* α-cristobalite SiO2(101) surface with 4.9 single silanol groups per nm², band of the bend of OH bonded to Si (mixed with the Si-O stretch of OH bonded to Si; 3 modes per cell) at the reacting site after the step Al-O-H* + HfCl4 → Al-O-HfCl3* + HCl (earlier: AlMe3 monomer binds at O-H and loses Me as CH4, then H2O replaces the grafted group's Me with OH, releasing CH4 (twice)), cell area 1.6 nm²: r2SCAN+rVV10 (remark: such values missed their lab check in r2SCAN+rVV10; the product may have lower forms) harmonic wavenumber of the lowest mode in the band 863 cm-1, harmonic wavenumber of the highest mode in the band 885 cm-1, harmonic vibrational wavenumber for light polarised along the surface normal 882 cm-1, harmonic vibrational wavenumber for polarisation in the surface plane 876 cm-1